Q: What does r²SCAN+rVV10 give for Sc15Os5C19 (Cm, no. 8)?
A: The calculated bandgap is 0.00 eV.

Q: What does an optimally tuned hybrid with spin-orbit coupling give for CrVO4-type InPO4?
A: The calculated bandgap is 6.07 eV.
Experimentally, it has a band gap of 4.5 eV (orthorhombic).

Task: estimate the AMSET without the carriers' screening of phonons (r²SCAN's bands fitted to HSE06's, with spin-orbit coupling) result for PdSeS (P212121, no. 19) (temperature: 300, bands: hse06, carriers: electrons, doping: 19).
Answer: thermoelectric power from AMSET for 10¹⁹ electrons/cm³ at 300 K -330 uV/K, (S²σ)_max (n-type, T = 300 K, AMSET) 39.1 μW/(cm K²), peak n-type thermoelectric power factor S²σ at 300 K along the most favorable axis, from AMSET 61.0 μW/(cm K²), AMSET n-type PF_best/PF_worst at 300 K and the optimal doping for the best axis 3.4 and maximum figure of merit zT under electron doping at 300 K using an assumed lattice thermal conductivity 0.81

Task: estimate the r2SCAN meta-GGA result for Cu6Mn2S5 (Cc, no. 9).
Answer: formation enthalpy -0.48 eV/atom

Q: What does r²SCAN+U give for Mg15CoO16 (P4/mmm)?
A: The modulus of rigidity (G) is 131 GPa and the Young's modulus (Y) is 312 GPa.

Q: What does r2SCAN meta-GGA give for MgCu2Zn (Fm-3m, no. 225)?
A: The bulk modulus B is 103 GPa.

Task: estimate the r²SCAN+rVV10 result for Li4Ir3F (P63/mmc, no. 194).
Answer: calculated density 11.01 g/cc, energy above the lowest-energy combination of other phases 41 meV/atom, E_coh per atom 4.70 eV/atom and Fermi-level density of states 0.40 per eV per atom

Task: estimate the DFT (PBEsol) result for MoZn3 (Pm-3m, no. 221).
Answer: mean atomic volume 13.8 Å3/atom

Task: estimate the r2SCAN meta-GGA result for Cu26OTe20 (Pm, no. 6).
Answer: net magnetization 0.00 μB per atom

Task: estimate the r²SCAN+DMFT at 600 K with a fixed double counting result for Ti4Fe3Co (Im-3m, no. 229) (double counting: fixed, bands: r2scan, kelvin: 600, wavelength: 5000).
Answer: E_g from paramagnetic DMFT optics 0.0 eV, reflectivity at 5000 nm (DMFT) 89 %, DMFT absorption coefficient at 5000 nm 31.7 per μm, conductivity spectral weight from 0 to 0.5 eV in DMFT, normalised to its band-theory value 88 %, solar-weighted absorptance of a smooth, flat surface from dynamical mean-field theory 42 % and daylight transmittance of a 10 nm film of the metal from dynamical mean-field theory 12 %

Q: What does r²SCAN+rVV10, averaged at 300 K give for monoclinic NaSbS2?
A: The avg. m_h* is 0.35 m₀.

Task: estimate the r²SCAN+rVV10 result for a (1 0 3)-oriented CoTe3 surface (Pnnm, no. 58) (treated as non-magnetic).
Answer: surface energy per unit area 0.49 J m⁻²